We ran r2SCAN on HSE06 geometries on the N vacancy next to Si substituting for B (VN–SiB) in hexagonal BN (charge state -1, total spin S = 1/2, near-C2 symmetry, experimental lattice constants) and found that its total boron spin population is 0.44 electrons, its total nitrogen spin population is 0.18 electrons and its total silicon spin population is 0.37 electrons.